{"compound": "antifluorite GeMg₂", "method": "DFT (LDA)", "incompressibility [GPa]": 56, "experimental value": "bulk modulus = 54.6 GPa (Voigt average from measured stiffnesses)"}
{"compound": "C₆H₁₂Cl₂HgN₄Se₃", "space_group": "P1̄, No. 2", "method": "rVV10", "remark": "doubtful: it relaxed to a cell whose proportions differ from the given one's by over 8%", "volume [A^3/atom]": 13.0}
{"compound": "C₆H₂B₂F₂Se₄", "space_group": "P1̄, No. 2", "method": "PET-MAD-S 1.6+D3(BJ) (machine-learned potential)", "lowest optical-branch frequency at the BZ center (negative for an imaginary mode) [cm⁻¹]": 36.24}
{"compound": "Co₂PtV₃", "space_group": "P4/mmm, No. 123", "system": "in the unit cell of V₃Rh₂Pt", "method": "DFT-PBEsol", "density of states within about 0.2 eV of the Fermi energy [states/eV per atom]": 1.218, "G_VRH [GPa]": 77.39, "Young's modulus (Voigt–Reuss–Hill average) [GPa]": 200.1, "elastic stiffness constant C11 [GPa]": 315.8, "elastic stiffness constant C12 [GPa]": 72.40, "elastic stiffness constant C13 [GPa]": 99.50}
{"compound": "Au₂P₂Sn", "space_group": "P3̄m1, No. 164", "method": "DFT (LDA)", "density of states within about 0.2 eV of the Fermi energy [states/eV per atom]": 0.466}
{"compound": "Sr2RuAuZn6", "space_group": "C2/m", "method": "HSE12s", "remark": "doubtful", "computed E_gap [eV]": 0.00}
{"compound": "Co₇Fe₂Pt₃", "space_group": "C2/m, No. 12", "method": "DFT-HSE06", "computed E_gap [eV]": 0.00}
{"compound": "Mg3YLu2Pd2Au", "space_group": "Amm2", "method": "DFT-r2SCAN", "computed E_gap [eV]": 0.00}